a-S85In15 | r2SCAN+rVV10 (remark: a learned potential made the glass) | dens.: 2.806 g/cm3 | mean number of nearest neighbours: 2.621 | mean bond length ⟨d⟩: 2.329 Å | ΔE_f: -0.144 eV/atom
amorphous As38Ge29Se33 | r2SCAN with HSE06's shift (remark: a learned potential made the glass) | index of refraction (n) for 1550 nm light: 3.587